{"compound": "cubic diamond (carbon)", "system": "substitutional osmium impurity, charge -1, spin 1/2, about C3v symmetry, nucleus: Os with 12 C at 1.82 to 2.59 Å, part of the defect and with the most spin", "method": "hybrid DFT (HSE06)", "remark": "transition-metal guests' couplings missed their lab check; much of the isotropic part may be the PAW potential's error; the PAW potential made test molecules' isotropic parts too large; the orbital term is left out, and may be large; the isotropic part lacks core polarization; in a test radical the isotropic part was over 25% off the all-electron value", "smallest-magnitude principal value of the ¹⁸⁹Os hyperfine tensor [MHz]": -163, "principal value of A(¹⁸⁹Os) of intermediate magnitude [MHz]": -163, "principal ¹⁸⁹Os hyperfine coupling constant of largest magnitude [MHz]": 342}